Simulation summary

Crystal & Symmetry & Theory & Result \\
\hline
monoclinic RbK3Zn2Se4 & Cm & HSE & mean distance from K to its 8 nearest neighbours 3.451 Å; mean distance from Rb to its 8 nearest neighbours 3.494 Å \\
monoclinic KNaN2Cl & C2/m & r²SCAN & mean distance from K to its 8 nearest neighbours 2.950 Å; mean distance from Na to its 8 nearest neighbours 2.786 Å \\